DFT results

compound	space group	method	net magnetization [μ_B/atom]
SrAuP	P63/mmc	DFT (r2SCAN)	0.0
calcite-type indium(III) borate	-	hybrid DFT (HSE06)	0.0